Calculated properties

Formula	Case	Method	Remark	Result
low-cristobalite SiO2(101) with surface fluorine at an areal density of 4.9 nm⁻²	surface O atom (bonded to 2 Si, and to Al of the adsorbate; 1.3 Å below the adsorbate-free surface's top heavy atom) beside intact adsorbed AlMe2(OiPr), coverage 0.61 × 10¹⁴ cm⁻²	r2SCAN ΔSCF on r2SCAN+rVV10 geometries	its lab check passed, but had no case like this	core-level O 1s binding energy (from the vacuum level of the adsorbate-free surface, calibrated to one measured line) 538.92 eV; core-level O 1s binding-energy shift (relative to the substrate's own line) -0.06 eV; initial-state part of the O 1s shift (relative to the substrate's own line) 0.13 eV; final-state (screening) part of the O 1s shift (relative to the substrate's own line) -0.19 eV
amorphous phase of In-Ga-Zn-O with 2:1:3 cation stoichiometry	O atom (bonded to 1 In, 1 Ga and 1 Zn; 2.81 Å from the defect) at interstitial H (charge -1; as H on metal; nearest metals Ga at 1.6 Å, In at 2.1 Å, In at 2.9 Å, Zn at 3.4 Å and Ga at 3.7 Å)	DFT-r2SCAN	such values missed their lab check; a learned potential made the glass; usually not the lowest form at this charge; includes a lasting rearrangement of the glass	quadrupole coupling C_Q of ¹⁷O 4.79 MHz; field-gradient asymmetry η 0.57